Simulation summary

DFT-PBEsol gives Cu substituting for Si at the Σ11 (113)[1-10] symmetric tilt grain boundary in fluorite NiSi2 (one solute atom per 0.72 nm²) (remark: not checked against measurements; the solute relaxes over 1 Å off that site) a segregation energy from a substitutional site in bulk NiSi2 (negative if bound) (most stable site) of 0.18 eV.